the aqueous oxidation of the Si-H bond of SiF3-H by peracetic acid, 3 further explicit waters, etchant at 1 mol/L, multistep oxidation by LC-ωPBE-D3(BJ)/SMD//B3LYP-D4 (remark: this method missed its lab check) -> ΔG of the reactant complex vs. separated reactants (25 °C) 32.0 kJ/mol, Gibbs free energy of the first transition state (Si-O bond formation and H transfer) relative to the separated reactants at 25 °C 30.3 kJ/mol, G(adduct intermediate) − G(separated reactants) at 25 °C 18.9 kJ/mol, G(TS2) − G(separated reactants) for H–O bond making, Si–H and O–O bond breaking and H transfer at 25 °C 91.8 kJ/mol, ΔGPC relative to isolated reactants (T = 25 °C) -440.8 kJ/mol
the aqueous cleavage of the Si-O bond of Si(OH)2F-OSiH3 (a cluster model of SiO2) by NH2O⁻, 3 further explicit waters, etchant at 1 mol/L, associative path by DLPNO-CCSD(T)/CBS//B3LYP-D4 plus ωB97M-V/SMD solvation (remark: this method missed its lab check) -> ΔG of the reactant complex vs. separated reactants (25 °C) -39.8 kJ/mol, free energy of the Si–O bond-forming transition state TS1 relative to the isolated reactants at 25 °C 0.5 kJ/mol, G(adduct intermediate) − G(separated reactants) at 25 °C -31.1 kJ/mol, Gibbs free energy of TS2 (Si–O bond cleavage) relative to the separated reactants at 25 °C 27.5 kJ/mol, ΔGPC relative to isolated reactants (T = 25 °C) -11.5 kJ/mol
the aqueous oxidation of the Si-H bond of Si(BH3⁻)(SiH3)(OH)-H (a cluster model of silicon with boron) by H2O2, 3 further explicit waters, etchant at 1 mol/L, one-step oxidation by r2SCAN-D4/SMD//B3LYP-D4 (remark: this method missed its lab check) -> ΔG of the reactant complex vs. separated reactants (25 °C) 18.4 kJ/mol, activation free energy ΔG‡ with respect to the isolated reactants for Si–H/O–O cleavage and Si–O/H–O formation with 4 H transferred at 25 °C 71.2 kJ/mol, ΔGPC relative to isolated reactants (T = 25 °C) -420.4 kJ/mol
the aqueous oxidation of the Si-C bond of SiF3-CH3 (a cluster model of a low-k organosilicate) by H2O2 with F⁻, 3 further explicit waters, etchant at 1 mol/L, its parts already together, multistep oxidation by PBE0-D3(BJ)/SMD//B3LYP-D4 (remark: this method missed its lab check) -> ΔG of the reactant complex vs. separated reactants (25 °C) 28.5 kJ/mol, Gibbs free energy of the first transition state (Si-O bond formation and H transfer) relative to the separated reactants at 25 °C 38.7 kJ/mol, G(adduct intermediate) − G(separated reactants) at 25 °C 26.5 kJ/mol, Gibbs energy of the second transition state relative to the separated reactants (Si-O forms, C-O forms, Si-C breaks, O-O breaks and H transfer, 25 °C) 122.9 kJ/mol, ΔGPC relative to isolated reactants (T = 25 °C) -343.3 kJ/mol